Calculated properties

vdW-DF-cx predicts that CH3Cl3Sn [Pnma] (at a pressure of 1 GPa) has a calculated band gap of 3.86 eV.

optB88-vdW predicts that Pb6H18F2N2Pd [C2/m] has a calculated smallest direct gap of 1.250 eV.

PET-OMat-S (machine-learned potential) predicts that Nb3WAl2B2 [P3m1] has a bulk modulus of 158 GPa.

r2SCAN predicts that NbIrCo2 [Amm2] has a volume of 12.9 Å³/atom.

mBEEF predicts that RuFe2ZnC [P4/mmm] (under uniaxial strain of +1.2% in the [001] direction) has a density of states within about 0.2 eV of the Fermi level of 0.599 states/eV per atom, a spin polarisation near the Fermi level of -55.48 %, a largest spin moment on one atom of 2.317 μB, an energy relative to the unstrained cell of 1.893 meV/atom and a uniaxial stress, positive in tension of 4.540 GPa.

r2SCAN predicts that Ni3AgSn2Sb [Cm] (+1.5% biaxial strain in the (100) plane) has a lattice constant a of 11.91 Å, a lattice constant b of 4.186 Å, a lattice constant c of 5.129 Å, a density of 8.737 g/cm³, a mean distance to the nearest neighbour of 2.546 Å and a shortest distance from Ni to its first shell of neighbours of 2.503 Å.

optB86b-vdW predicts that MnIrBi3 [Cmmm] has a density of states within about 0.2 eV of the Fermi level of 0.474 states/eV per atom, a spin polarisation near the Fermi level of 7.49 % and a largest spin moment on one atom of 3.883 μB.

LDA predicts that YCo2In [P63/mmc] has a density of states within about 0.2 eV of the Fermi level of 1.318 states/eV per atom, a spin polarisation near the Fermi level of -50.34 % and a largest spin moment on one atom of 0.839 μB.

HSE06 gives CrAs2 [P-6m2] a volume of 16.5 Å³/atom.

r2SCAN gives Hf3Pt2FeAl3 [P-62m] a net moment of 0.13 μB/atom.

evGW@r²SCAN gives KInP2S7 [C2] (at a pressure of 0.5 GPa) a calculated band gap of 4.11 eV.

r2SCAN predicts that Ta8Ru3Zn [P4/mmm] has a lattice constant a of 3.210 Å, a lattice constant c of 19.21 Å, a density of 15.24 g/cm³ and a mean distance to the nearest neighbour of 2.754 Å.

HSE06 predicts that CsRbNaAs [P63mc] has a mean electron mass of 0.15 m_e.

PBEsol gives FeCu7 [I4/mmm] a volume of 11.4 Å³/atom.

PBEsol predicts that GeSi5 [P-3m1] (under uniaxial strain of -1% in the [0001] direction) has a lowest optical phonon at the zone centre (negative if imaginary) of 53.78 cm⁻¹.

PBEsol predicts that Sr2SnO4 [P21/c] (under uniaxial strain of +1.6% in the [010] direction, other dimensions fixed) has an energy relative to the unstrained cell of 1.785 meV/atom and a uniaxial stress, positive in tension of 2.434 GPa.

r²SCAN-L predicts that Ba4NiAgO8 [Cmmm] has a density of states within about 0.4 eV of the Fermi level of 0.763 states/eV per atom, a spin polarisation near the Fermi level of -21.31 % and a largest spin moment on one atom of 0.221 μB.

PET-OMat-S (machine-learned potential) gives CoAgAl5 [R3m] a bulk modulus of 96 GPa.

PBEsol gives Ag3BiSe4 [I-42m] a volume of 27.3 Å³/atom.

r2SCAN predicts that RhPt5Ni4 [P4/mmm] (remark: doubtful) has a density of states within about 0.2 eV of the Fermi level of 1.067 states/eV per atom.

SG4 gives CaLaPTe [R3m] a mean electron mass of 0.34 m_e.

PBEsol predicts that Na4Co7O16 [P21] (remark: doubtful: two programs disagree under PBEsol) has a net moment of 0.41 μB/atom.

LAK predicts that Ba2TlO3F [P4/nmm] (remark: doubtful: it includes the strain energy of another functional's geometry) has an energy of formation of -2.44 eV/atom.

rVV10 gives Sb2Se2Te [R-3m] (+2% uniaxial strain along [0001]) (remark: doubtful: the gap is so narrow that the bands may be inverted) a mean electron mass of 0.10 m_e.